Computed values

Ni3Co2Ru2 (Cmmm), at the lattice parameters of Fe2Co2Ni3 / hybrid DFT (HSE06) / magnetization M: 1.3 Bohr magnetons per atom
CrBiS2 (C2/m) / DFT (r2SCAN) / magnetization M: 0.0 Bohr magnetons per atom
MnCdSe2 (Cm), (001) in-plane biaxial strain of +1.6%, no out-of-plane cell relaxation / PBE0 / magnetization M: 0.0 Bohr magnetons per atom
NaUF6 (R-3) / DFT-PBEsol / magnetization M: 0.1 Bohr magnetons per atom
PdCo2PtIn2 (P3m1) / PBEsol+SOC (remark: doubtful: the cells may differ in a second way, such as a distortion that only some of them made, so their differences needn't come from the stated change) / magnetization M: 0.4 Bohr magnetons per atom
Pd2Pt2Co (I4/mmm), under 15 GPa / DFT (LDA) / magnetization M: 0.6 Bohr magnetons per atom
GaCdGd (P63/mmc), at the lattice parameters of GdZnGa / DFT (r2SCAN) / magnetization M: 2.5 Bohr magnetons per atom
RuTi2O6 (P312), -0.75% biaxial strain in the (0001) plane / mBEEF / magnetization M: 0.2 Bohr magnetons per atom
C6H8Cl6Cu2N4 (P-1) / optB88-vdW (remark: not the ground state) / magnetization M: 0.1 Bohr magnetons per atom
NiPtCo3Fe5 (P4mm), under uniaxial strain of -1.5% in the [110] direction, other dimensions fixed / DFT-PBEsol / magnetization M: 1.9 Bohr magnetons per atom
Co6Ti4ScMg (I4/mmm), under 15 GPa / DFT-PBEsol / magnetization M: 0.0 Bohr magnetons per atom
Sn2Fe2Ag4Se7S (Pm) / DFT-PBEsol / magnetization M: 0.0 Bohr magnetons per atom
Mn2Ca3N4 (C2/m), FM state / DFT (r2SCAN) / magnetization M: 0.3 Bohr magnetons per atom
Fe3B (I-42m), +1.5% (001) biaxial strain / DFT (r2SCAN) / magnetization M: 1.7 Bohr magnetons per atom
PtSn2VSe8 (P3m1), under uniaxial strain of +1.6% in the [0001] direction / HSEsol / magnetization M: 0.1 Bohr magnetons per atom
PtMn2Ti (P4/mmm), parallel (FM) spin order / DFT (r2SCAN) / magnetization M: 1.5 Bohr magnetons per atom
Ni7Fe2Mn5 (P4/mmm), +3.6% (001) biaxial strain / DFT-PBEsol / magnetization M: 2.0 Bohr magnetons per atom
MnSe (P63/mmc), parallel (FM) spin order / DFT (LDA) / magnetization M: 1.5 Bohr magnetons per atom
NiAg2GeSe4 (I-4), AFM, alternating (001) planes / DFT (LDA) / magnetization M: 0.0 Bohr magnetons per atom
Mg2In3MnS8 (R-3m) / DFT (r2SCAN) / magnetization M: 0.3 Bohr magnetons per atom
OsS2Br12 (C2/m), at 1.5 GPa / MS0 / magnetization M: 0.1 Bohr magnetons per atom
HfPdFeGa (I-4m2) / DFT (r2SCAN) / magnetization M: 0.0 Bohr magnetons per atom
AlNiTcTi (F-43m), at the lattice parameters of TiTcPtAl / DFT (r2SCAN) / magnetization M: 0.0 Bohr magnetons per atom
Nb3Co2Ge4 (C2/m), at the lattice parameters of Co2Hf3Ge4 / DFT-PBEsol / magnetization M: 0.1 Bohr magnetons per atom